At the PBEsol level, Mg2GeO4 in C2/m, monoclinic (remark: doubtful) shows a directionally averaged hole effective mass (harmonic mean) of 3.578 m_e. At the r2SCAN level, Ti3Te4 in R-3, rhombohedral (+2% biaxial strain in the (0001) plane) shows a cell volume per atom of 29.2 Å³ per atom. According to LDA, Ca5Cd4Sn in P4/mmm, tetragonal has a calculated band gap of 0.00 eV. At the PBEsol level, GdMnRuGe2 in I-4m2 (+3% biaxial strain in the (001) plane, other dimensions held) shows a magnetic moment of 0.88 Bohr magnetons per atom.